Compound  Space group  Method  Heat of formation [eV per atom]
HgTe2O5  P21/c, monoclinic  r²SCAN+rVV10  -0.92